Calculations on RuGaGe [F-43m] with HSE yield an enthalpy of formation of -0.12 eV per atom.